First-principles data

crystal  case  method  remark  ΔE$_B$(Si 2p) referenced to the average line position inside the silicon [eV]  initial-state Si 2p core-level shift with respect to the average line position in the Si interior [eV]  final-state screening component of the Si 2p XPS shift from the mean line in the bulk-like region of the Si [eV]
SiO$_2$ layer on the (111) surface of silicon  Si atom (bonded to 1 O at 1.67 Å and 3 Si at 2.33 to 2.42 Å; 1.0 Å into the Si from the interface) in a stack  PBEsol ΔSCF on HSE06 geometries  atoms' shifts narrowly missed their lab check; one small model of the interface; the frozen core made Si's shifts 12% too large in test molecules  0.83  0.54  0.29